Simulation summary

Task: estimate the PBEsol result for Hf$_{4}$CuP (hafnium copper phosphide) [#124] (r2SCAN structure).
Answer: ballistic conductance per unit area across the (001) plane 0.545 ×10¹⁵ S/m², ballistic conductance per unit area across the (100) plane 0.417 ×10¹⁵ S/m², ballistic conductance per unit area across the (110) plane 0.418 ×10¹⁵ S/m², ballistic conductance per unit area across the (101) plane 0.516 ×10¹⁵ S/m² and ballistic conductance per unit area across the (111) plane 0.505 ×10¹⁵ S/m²

Task: estimate the r2SCAN + spin-orbit coupling result for W$_{2}$NiB$_{2}$ (tungsten nickel boride) [#71] (r2SCAN structure, axes a < b < c).
Answer: ballistic conductance per unit area across the (001) plane 0.229 ×10¹⁵ S/m², ballistic conductance per unit area across the (100) plane 0.262 ×10¹⁵ S/m², ballistic conductance per unit area across the (010) plane 0.255 ×10¹⁵ S/m², ballistic conductance per unit area across the (110) plane 0.270 ×10¹⁵ S/m², ballistic conductance per unit area across the (101) plane 0.257 ×10¹⁵ S/m² and ballistic conductance per unit area across the (011) plane 0.250 ×10¹⁵ S/m²

Task: estimate the r2SCAN result for Nb$_{2}$B$_{3}$ (niobium boride) [#63] (remark: not checked against measurements).
Answer: ballistic conductance per unit area across the (001) plane 0.808 ×10¹⁵ S/m², ballistic conductance per unit area across the (100) plane 0.712 ×10¹⁵ S/m², ballistic conductance per unit area across the (010) plane 0.561 ×10¹⁵ S/m², ballistic conductance per unit area across the (110) plane 0.709 ×10¹⁵ S/m², ballistic conductance per unit area across the (101) plane 0.732 ×10¹⁵ S/m² and ballistic conductance per unit area across the (011) plane 0.805 ×10¹⁵ S/m²

Q: What does PBEsol give for rutile PtO$_{2}$ (r2SCAN structure) (remark: it has a gap, or nearly one, in some functional, so may be no metal; the lattice has imaginary phonons at 295 K in one or more functionals)?
A: The ballistic conductance per unit area across the (001) plane is 0.488 ×10¹⁵ S/m², the ballistic conductance per unit area across the (100) plane is 0.430 ×10¹⁵ S/m², the ballistic conductance per unit area across the (110) plane is 0.405 ×10¹⁵ S/m², the ballistic conductance per unit area across the (101) plane is 0.470 ×10¹⁵ S/m² and the ballistic conductance per unit area across the (111) plane is 0.462 ×10¹⁵ S/m².

Task: estimate the PBEsol result for intermetallic RbAu$_{3}$Ga$_{2}$ [#62] (r2SCAN structure, axes b < c < a).
Answer: ballistic conductance per unit area across the (001) plane 0.176 ×10¹⁵ S/m², ballistic conductance per unit area across the (100) plane 0.219 ×10¹⁵ S/m², ballistic conductance per unit area across the (010) plane 0.315 ×10¹⁵ S/m², ballistic conductance per unit area across the (110) plane 0.311 ×10¹⁵ S/m², ballistic conductance per unit area across the (101) plane 0.185 ×10¹⁵ S/m² and ballistic conductance per unit area across the (011) plane 0.270 ×10¹⁵ S/m²

Q: What does LAK give for LaPt$_{2}$B$_{2}$C [#139] (r2SCAN structure)?
A: The ballistic conductance per unit area across the (001) plane is 0.615 ×10¹⁵ S/m², the ballistic conductance per unit area across the (100) plane is 0.526 ×10¹⁵ S/m², the ballistic conductance per unit area across the (110) plane is 0.547 ×10¹⁵ S/m², the ballistic conductance per unit area across the (101) plane is 0.547 ×10¹⁵ S/m² and the ballistic conductance per unit area across the (111) plane is 0.561 ×10¹⁵ S/m².

Q: What does PBEsol give for LiIrAl2 [Fm-3m] (r2SCAN structure)?
A: The ballistic conductance per unit area across the (001) plane is 0.895 ×10¹⁵ S/m², the ballistic conductance per unit area across the (110) plane is 0.884 ×10¹⁵ S/m² and the ballistic conductance per unit area across the (111) plane is 0.870 ×10¹⁵ S/m².

Task: estimate the HSE06 result for intermetallic LuNiSn$_{4}$ [#65] (r2SCAN structure, axes a < c < b).
Answer: ballistic conductance per unit area across the (111) plane 0.443 ×10¹⁵ S/m²

Task: estimate the PBEsol result for ScGe2 [Cmcm] (remark: not checked against measurements).
Answer: ballistic conductance per unit area across the (111) plane 0.630 ×10¹⁵ S/m² and average Sharvin conductance per unit area over all plane orientations 0.600 ×10¹⁵ S/m²

Q: What does HSE06 give for Mg2Pb [Pnma] (r2SCAN structure, axes b < a < c)?
A: The ballistic conductance per unit area across the (001) plane is 0.223 ×10¹⁵ S/m², the ballistic conductance per unit area across the (100) plane is 0.259 ×10¹⁵ S/m², the ballistic conductance per unit area across the (010) plane is 0.280 ×10¹⁵ S/m², the ballistic conductance per unit area across the (110) plane is 0.288 ×10¹⁵ S/m², the ballistic conductance per unit area across the (101) plane is 0.251 ×10¹⁵ S/m² and the ballistic conductance per unit area across the (011) plane is 0.279 ×10¹⁵ S/m².

Task: estimate the LAK result for Ni3Sb [Pmmn] (r2SCAN structure, axes a < c < b).
Answer: ballistic conductance per unit area across the (001) plane 0.863 ×10¹⁵ S/m², ballistic conductance per unit area across the (100) plane 0.980 ×10¹⁵ S/m², ballistic conductance per unit area across the (010) plane 0.748 ×10¹⁵ S/m², ballistic conductance per unit area across the (110) plane 0.927 ×10¹⁵ S/m², ballistic conductance per unit area across the (101) plane 0.963 ×10¹⁵ S/m² and ballistic conductance per unit area across the (011) plane 0.803 ×10¹⁵ S/m²

Q: What does r2SCAN + spin-orbit coupling give for LuNi$_{2}$Ge$_{2}$ (lutetium nickel germanide) [#139] (remark: not checked against measurements)?
A: The ballistic conductance per unit area across the (001) plane is 0.765 ×10¹⁵ S/m², the ballistic conductance per unit area across the (100) plane is 0.639 ×10¹⁵ S/m², the ballistic conductance per unit area across the (110) plane is 0.619 ×10¹⁵ S/m², the ballistic conductance per unit area across the (101) plane is 0.680 ×10¹⁵ S/m², the ballistic conductance per unit area across the (111) plane is 0.643 ×10¹⁵ S/m² and the average Sharvin conductance per unit area over all plane orientations is 0.695 ×10¹⁵ S/m².